Simulation summary

Compound	Symmetry	Functional	Maximum local moment m<sub>max</sub> [μ_B]	μ_0M_s [T]	min(E<sub>non</sub>-FM) − E<sub>FM</sub> [meV per magnetic atom]
NiMn4O8	C2/m	r2SCAN+U	3.33	0.96	-36